DFT results

DD-RSH-CAM run on ScAl7N8 (space group Cm), In on Al's site, an ordered alloy, on the 2a site with 4 N neighbours at a mean 1.91 Å (remark: this charge state isn't settled) finished: r_min(In–N), charge state q = +1 = 2.09 Å, off-center distance of the In dopant, charge state +1 = 0.04 Å, r_min(In–N), charge state q = 0 = 2.09 Å, off-center distance of the In dopant, charge state 0 = 0.03 Å, r_min(In–N), charge state q = -1 = 2.14 Å, off-center distance of the In dopant, charge state -1 = 0.16 Å
DD-RSH-CAM run on hexagonal boron nitride, In_B center (remark: this charge state isn't settled) finished: r_min(In–N), charge state q = +2 = 2.04 Å, off-center distance of the In dopant, charge state +2 = 1.32 Å